Simulation summary

[DFT-r2SCAN] Hf2O8TiV in Pmm2, No. 25, uniaxially strained by -0.8% along [010]: a-axis length = 3.835 Å, b-axis lattice constant = 3.873 Å, c-axis lattice parameter = 10.06 Å, theoretical density = 6.487 g/cm^3, mean nearest-neighbor separation = 1.965 Å, shortest V nearest-neighbour distance = 1.890 Å